Compound, Symmetry, System, Functional, Remark, Result
the reactant complex of the gas-phase abstraction RuH2(PF3)4 + Cl → RuH(PF3)4 + HCl, -, doublet, ωB97X-D3(BJ), -, entropy at 298 K and 1 bar relative to the separated reactants -119.7 J/(mol K); Ru-Cl distance (additional bond between the two reactants) 2.84 Å; Ru-Cl Mayer bond order (additional bond between the two reactants) 0.45; P-Cl distance (additional bond between the two reactants) 2.68 Å; P-Cl Mayer bond order (additional bond between the two reactants) 0.28; total Hirshfeld charge on the first reactant's atoms 0.27 e
amorphous indium zinc oxide with an atomic In:Zn ratio of 5:1, -, "In atom (with a share of the trapped electrons; neighbours O at 2.09, 2.11 and 2.15 Å; nearest metal In at 2.78 Å; 4.36 Å from the defect) at interstitial H (charge -1; as a hydroxyl; nearest metals Zn at 2.2 Å, In at 2.3 Å, In at 2.6 Å, In at 2.8 Å and In at 3.4 Å)", HSE06 ΔSCF on r²SCAN geometries, "not checked against measurements; a learned potential made the glass; it may ionize in a larger cell; metals trap two of the electrons, and in HSE06 such forms are almost never as stable as charge +1; without the cell's charged background, about 0.2 eV higher per unit of positive charge", core-level In 3d binding-energy shift (relative to its element's mean in the defect-free film) -0.58 eV
amorphous Al2O3 on an amorphous InGaZnO4 substrate, -, O atom (bonded to 4 Al at 1.84 to 2.15 Å; 2.8 Å from the defect's centre; 3.2 Å into the amorphous Al2O3 from the interface) at In on Al's site (charge 0; 1.4 Å into the amorphous Al2O3 from the interface) in a stack, PBEsol ΔSCF on HSE06 geometries, atoms' shifts narrowly missed their lab check; one small model of the interface; includes a wider rearrangement of the stack; atoms move off their sites, core-level O 1s binding-energy shift (relative to the same atom without the defect) 0.29 eV; initial-state part of the O 1s shift (relative to the same atom without the defect) 0.48 eV; final-state (screening) part of the O 1s shift (relative to the same atom without the defect) -0.19 eV
"initially bare Si(111), with adatoms and rest atoms (2×2), after adsorbing 10.4 Cl per nm²", -, 1.53 nm² cell, rev-vdW-DF2//r²SCAN+rVV10, "a rebuilt layer, which a real surface needn't reach; r2SCAN+rVV10 missed its lab check on level shifts", shift of the vacuum level from the unmodified surface (against the potential deep in the slab) 0.98 eV
cubic Y2O3, Ia-3, "Al on Y's site, charge -1, spin 1/2, on the Y site with 6 O at a mean 2.28 Å, about C1 symmetry, nucleus: Y with 6 O at 2.22 to 2.38 Å, 3.83 Å from the atom with the most spin", r²SCAN on HSE06 geometries, -, net spin on the atom (in its Voronoi cell) 0.095 electrons
OH-terminated α-cristobalite SiO2(101) with 4.9 single Si-OH groups per nm², -, "band of the Si-O stretch of O bonded to Si and Zn (one mode per cell) at the reacting site after the step Zn-O-H* + Hf(NMe2)4 → Zn-O-Hf(NMe2)3* + HNMe2 (earlier: ZnMe2 binds at O-H and loses Me as CH4, then H2O replaces the grafted group's Me with OH, releasing CH4), simulation cell of 1.6 nm²", DFT (PBEsol), not checked against measurements; the product may have lower forms, "infrared intensity (per cell, field normal to the surface) 210 km/mol"
bare Ni(111) substrate, -, "ordered monolayer of the phosphonic acid C12H27O3P (R-PO(OH)2 → RPO3* + H2, R = dodecyl), 1-molecule cell, 3.85 molecules/nm²", rev-vdW-DF2, -, number of gauche bonds in the tails 0 per cell; mean number of bonds to the surface 3 per molecule; mean bond length from the molecule's O to the surface's Ni 1.90 Å
wurtzite Al0.75Sc0.25N with Si on 2.08% of the cation sites and C on 2.08% of the anion sites, -, "cell relaxed to zero stress, single Al35Sc12SiCN47 SQS, all units switched together via the layered hexagonal phase", r²SCAN+rVV10, -, volume per cation site (at the transition state) 21.35 Å³; c/a ratio (at the transition state) 1.291; calculated band gap (at the transition state) 2.22 eV
Ta at the Σ7 (111) twist grain boundary in fcc Cu, -, "substituting for Cu, 0.86 solute atoms per nm²", r²SCAN + Landauer transport, this method missed its lab check on pure metals' clean boundaries; the solute changed the boundary's structure; may not be converged, specific resistance added to the clean boundary's 0.116 fΩ m²; specific resistance 0.220 fΩ m²; mean electron reflection probability 19.7 %; Landauer conductance per area 0.8966 ×10¹⁵ S/m²
"dissociation of adsorbed SiH2Cl2 into adsorbed SiH2Cl and Cl on the Br-covered, Si-terminated TaSi2(10-12) surface (7.9 Br nm⁻²)", -, A = 1.53 nm², r²SCAN+rVV10//rev-vdW-DF2, "the same calculation in rev-vdW-DF2 missed its lab check on clean surfaces' barriers; the layer has a lower arrangement that the search missed; the surface itself rearranges; the layer rearranges into a higher form than its reference, and a lower one may exist; may include a further rebuilding of the surface; only an estimate, as no saddle converged; it binds differently on the clean surface", "energy of the transition state less that on the clean surface, both relative to the gas 2.88 eV"
a 3-atom Au cluster on monolayer MoTe2, -, lowest heaped or upright form, r²SCAN+rVV10, -, shortest Au-Au distance within the cluster 2.54 Å; shortest distance to a surface Te atom 2.58 Å; net Bader charge on the cluster -0.39 e; net Hirshfeld spin moment on the cluster 0.5 μB; adhesion energy against the free cluster frozen in this shape (positive if bound) 2.71 eV
single W adatom on Ta(110) with Pd in a quarter of its top layer, -, -, RPBE, the same calculation in r2SCAN+rVV10 missed its lab check on metal adatoms; the added element's arrangement is assumed, adsorption energy from the free atom (negative if bound) -5.629 eV